First-principles data

polar orthorhombic (Pca21) HfO2 with La on 12.5% of the cation sites and compensating vacancies on 3.12% of the O sites, with the dopants filling adjacent cation planes in turn, normal to the polar phase's c axis, stress-free, Hf28La4O62 cell | r²SCAN+rVV10 (remark: not checked against measurements; the polar phase is strongly distorted) | Hill bulk modulus, B<sub>H</sub>: 212 GPa | VRH shear modulus: 93 GPa
orthorhombic Pca2_1 ZrO<sub>2</sub> with La and Sc on 6.25% and 6.25% of the cation sites and compensating V_O on 3.12% of the O sites, stress-free, one quasi-random Zr28La2Sc2O62 cell | LDA (remark: not checked against measurements; a more distorted form of the stress-free polar phase is lower) | Hill bulk modulus, B<sub>H</sub>: 210 GPa | VRH shear modulus: 89 GPa
polar orthorhombic (Pca21) HfO<sub>2</sub> with Se on 1.56% of the anion sites, stress-free, Hf32O63Se cell | HSE06 (remark: not checked against measurements) | Hill bulk modulus, B<sub>H</sub>: 211 GPa | VRH shear modulus: 112 GPa
polar orthorhombic (Pca21) Hf0.5Zr0.5O2 with Sc on 9.38% of the cation sites and P on 9.38% of the cation sites, stress-free, one quasi-random Hf13Zr13Sc3P3O64 cell | r2SCAN (remark: not checked against measurements) | Hill bulk modulus, B<sub>H</sub>: 176 GPa | VRH shear modulus: 71 GPa
P21/c-phase Hf<sub>0.5</sub>Zr<sub>0.5</sub>O<sub>2</sub> doped with strontium (3.12% of cations), with oxygen vacancies on 1.56% of oxygen sites for charge compensation and on another 1.56% without compensation, stress-free, one quasi-random Zr16Hf15SrO62 cell | r²SCAN+rVV10 (remark: not checked against measurements) | Hill bulk modulus, B<sub>H</sub>: 168 GPa | VRH shear modulus: 92 GPa
Ca- and W-codoped o-HfO<sub>2</sub> (Pca2₁), Ca at 6.25% and W at 6.25% of the cation sublattice, stress-free, one quasi-random Hf28Ca2W2O64 cell | r²SCAN+rVV10 (remark: not checked against measurements) | Hill bulk modulus, B<sub>H</sub>: 209 GPa | VRH shear modulus: 111 GPa
polar orthorhombic (Pca21) HfO<sub>2</sub> with V on 12.5% of the cation sites and N on 6.25% of the anion sites, stress-free, one quasi-random Hf28V4O60N4 cell | PBEsol (remark: not checked against measurements) | Hill bulk modulus, B<sub>H</sub>: 176 GPa | VRH shear modulus: 81 GPa
P42/nmc-phase ZrO<sub>2</sub> whose cation sites are 18.8% Ho and whose O sites are 4.69% vacant, the vacancies compensating the dopant, stress-free, one quasi-random Zr26Ho6O61 cell | r²SCAN+rVV10 (remark: not checked against measurements; nearer to cubic than to tetragonal) | Hill bulk modulus, B<sub>H</sub>: 190 GPa | VRH shear modulus: 70 GPa
Ga- and P-codoped o-Hf<sub>0.5</sub>Zr<sub>0.5</sub>O<sub>2</sub> (Pca2₁), Ga at 3.12% and P at 3.12% of the cation sublattice, stress-free, one quasi-random Hf15Zr15GaPO64 cell | PBEsol (remark: not checked against measurements) | Hill bulk modulus, B<sub>H</sub>: 192 GPa | VRH shear modulus: 92 GPa